r2SCAN+rVV10 predicts that the ligand transfer O* + Hacnac → O-H* + acnac* (acnac = 4-iminopent-2-en-2-olate), which hands acnac to a top Hf atom (originally bonded to 5 O) on bare amorphous HfO2 (1.19 nm² cell) (remark: one patch of a glass that a learned potential made) has a Bader charge of the reacting Hf atom at the transition state of 2.73 e, a Bader charge of the reacting H atom at the transition state of 0.60 e and a Bader charge of the reacting N atom at the transition state of -1.27 e.

r2SCAN+rVV10 predicts that the reaction O-Hf(C5H5)(NMe2)2* + NH3 → O-Hf(NH2)(NMe2)2* + CpH (co-reactant's ligand exchange; following O-H* + HfCp(NMe2)3 → O-Hf(C5H5)(NMe2)2* + HNMe2; the grafted Hf is bonded to one O of the surface) on α-cristobalite SiO2(101) surface with a single-silanol density of 4.9 nm⁻² (1.63 nm² surface cell) has a Bader charge of the reacting Hf atom at the transition state of 2.55 e, a Bader charge of the reacting N atom at the transition state of -1.29 e and a Bader charge of the reacting H atom at the transition state of 0.34 e.

r2SCAN+rVV10 predicts that the reaction HfCl4 → HfCl3* + Cl* at a full inhibitor layer of 1-hexene (bound by BuCHCH2 → C6H11* + ½ H2; 3.4 per nm²), less one molecule per cell, on clean W(110) surface (1.48 nm² supercell) (remark: the inhibitors move aside, over an unknown barrier) has a Bader charge of the reacting Hf atom at the transition state of 2.07 e and a Bader charge of the reacting Cl atom at the transition state of -0.68 e.

r2SCAN+rVV10 predicts that the ligand transfer F* + SiCl(CH3)3 → Cl* + SiF(CH3)3, which hands Cl to a top Hf atom (originally bonded to 6 F) on HfF4(100) surface (1.52 nm² surface cell) has a Bader charge of the reacting Hf atom at the transition state of 2.89 e, a Bader charge of the reacting F atom at the transition state of -0.78 e, a Bader charge of the reacting Si atom at the transition state of 2.88 e and a Bader charge of the reacting Cl atom at the transition state of -0.64 e.

r2SCAN+rVV10 gives the reaction Hf(NEtMe)4 → Hf(NEtMe)3* + NEtMe* (dissociative adsorption) on adsorbate-free TiN(100) (1.16 nm² surface cell) (remark: crowded by its periodic images) a Bader charge of the reacting Hf atom at the transition state of 2.23 e and a Bader charge of the reacting N atom at the transition state of -1.20 e.